Computed values

Task: estimate the PBEsol ΔSCF on r²SCAN+rVV10 geometries result for a C atom (in a molecule with no bond to the surface; bonded to 3 H and N) of intact adsorbed HNEtMe on α-cristobalite SiO2(101) with 4.9 single silanols per nm² (coverage 0.61 per nm²) (remark: not checked against measurements; at best metastable, as a reacted form is lower).
Answer: core-level C 1s binding-energy shift (relative to C bonded to 3 H and N in gaseous HNEtMe) 0.32 eV